DFT results

compound; system; method; remark; d(O–Hf) of the new bond in the product [Å]
OH-terminated amorphous HfO₂ (6.7 OH nm⁻²); "reaction C6H11O* + H2O → C6H12O + OH* at a full inhibitor layer of 3-hexyne (bound by hexyne + H* → C6H11*; 2.5 per nm²), supercell area of 1.19 nm²"; r²SCAN+rVV10; one patch of a glass that a learned potential made; 2.00